First-principles data

compound, symmetry, system, method, remark, transverse orbital magnetoresistance Δρ/ρ at Bλ = 100 T nm (averaged over three axes) [%], transverse orbital magnetoresistance Δρ/ρ at Bλ = 1000 T nm (averaged over three axes) [%], "orbital magnetoresistance with field parallel to current (average of three axes, B times mean free path = 100 T nm) [%]", "orbital magnetoresistance with field parallel to current (average of three axes, B times mean free path = 1000 T nm) [%]"
LaRu2Si2, I4/mmm, r2SCAN structure, HSE06 + Boltzmann transport with a constant mean free path, not checked against measurements, 0.58, 19, 0.19, 3.7
CaZn2, Imma, "r2SCAN structure, axes a < b < c", LAK + Boltzmann transport with a constant mean free path, not checked against measurements, 2.7, 55, 1.7, 24
LuIr2, Fd-3m, r2SCAN structure, r²SCAN + Boltzmann transport with a constant mean free path, not checked against measurements, 4.7, 87, 1.3, 20
Nb5N6, P63/mcm, at the r2SCAN equilibrium geometry, r²SCAN+SOC + Boltzmann transport with a constant mean free path, not checked against measurements, 2.5, 54, 0.79, 15